Calculated properties

With DFT-HSE06, we obtain for a (010)-oriented surface of Tl5BiTe4 (C2/m) (film 9.0 angstroms in thickness) a mean nearest-neighbor separation of 3.108 angstrom, a film thickness measured between the outermost atomic centers of 7.488 angstrom and a smallest interatomic separation of 2.874 angstrom.